Calculated properties

SrPdAg [No. 187] by RPA@r²SCAN -> ΔHf -0.4 eV/atom
IrPdCuAl [No. 216] by GAM -> ΔHf -0.5 eV/atom
SrMn2C2 [No. 139] by MACE-MPA-0 (machine-learned potential) -> ΔHf -0.2 eV/atom
GaAl3As2Sb2 [No. 115] by LDA (remark: doubtful: it includes the strain energy of another functional's geometry) -> ΔHf -0.3 eV/atom
Rb3WO3F3 [No. 146] by r²SCAN+D3(BJ) (remark: doubtful: it includes the strain energy of another functional's geometry) -> ΔHf -2.8 eV/atom
Ta4BN [No. 119] by r²SCAN -> ΔHf -0.6 eV/atom
TiMo3CN3 [No. 221] by LDA -> ΔHf -0.8 eV/atom
α′-digallium trisulfide [No. 9] by PBEsol -> ΔHf -0.7 eV/atom; vs experiment: formation enthalpy -122.8 kcal/mol, or -1.065 eV/atom (298 K)
K2Mg2PAs [No. 99] by PBEsol -> ΔHf -0.7 eV/atom
Na2LuScSeS3 [No. 6] by r²SCAN -> ΔHf -2.0 eV/atom
WMoSiGe3 [Amm2] by r²SCAN -> ΔHf -0.1 eV/atom
InGaTe2 [No. 166] by HSE06 -> ΔHf -0.3 eV/atom
ScAgSn [No. 38] by SOGGA -> ΔHf -0.5 eV/atom
HfRuGa5 [P4/mmm] by WC -> ΔHf -0.4 eV/atom
Ti4Pt4Sn3Si [No. 215] by PET-OMAD-S (machine-learned potential) -> ΔHf -0.9 eV/atom
Ta4V4Al3Sn [No. 10] by r²SCAN -> ΔHf -0.2 eV/atom
LaCuPdIn [No. 160] by LDA (remark: doubtful: it includes the strain energy of another functional's geometry) -> ΔHf -0.5 eV/atom
Ti2RuNiAl2 [No. 187] by r²SCAN -> ΔHf -0.5 eV/atom
Zr2AlC [R3m] by optB88-vdW (remark: doubtful: it includes the strain energy of another functional's geometry) -> ΔHf -0.8 eV/atom
RhAsTe [No. 31] by LDA -> ΔHf -0.5 eV/atom
Co2CrSe4 [P-42m] by r²SCAN+rVV10 (remark: doubtful) -> ΔHf -0.3 eV/atom
Ru2Co [No. 189] by r²SCAN -> ΔHf 0.2 eV/atom
Mg2ScZrAu2In2 [No. 115] by r²SCAN -> ΔHf -0.5 eV/atom
Ca2Pd2Zn [No. 71] by r²SCAN+rVV10 (remark: doubtful: it includes the strain energy of another functional's geometry) -> ΔHf -0.7 eV/atom
NaBiSn2O6 [No. 44] by r²SCAN+D3(BJ)-ATM -> ΔHf -1.7 eV/atom
CaAgAsO4 [No. 63] by r²SCAN -> ΔHf -1.8 eV/atom
Ca2BiSbO6 [No. 148] by vdW-DF -> ΔHf -2.1 eV/atom
HfWS2Se2 [No. 12] by rVV10 -> ΔHf -0.9 eV/atom
CaInAlGe2 [P3m1] by MACE-MPA-0 (machine-learned potential) -> ΔHf -0.3 eV/atom
RuAgO4 [No. 82] by r²SCAN (remark: doubtful: it relaxed to a cell whose proportions differ from the given one's by over 8%) -> ΔHf -0.6 eV/atom
Cs3AuI2 [No. 139] by r²SCAN-L -> ΔHf -1.3 eV/atom
A15 Ti3Ir by r²SCAN -> ΔHf -0.6 eV/atom